According to rev-vdW-DF2, the reaction Ru(Me-amd)* → Ru(CH3NC(CH2)NCH3)* + H* on Ru(10-11) (Me-amd: N,N'-dimethylacetamidinate) has a C-H distance in the transition state (breaking bond) of 1.45 Å, a magnitude of the transition state's imaginary frequency (rigid slab) of 724 cm-1, a net Bader charge on the adsorbate in the transition state of -0.46 e and a zero-point correction to the forward barrier of -0.15 eV.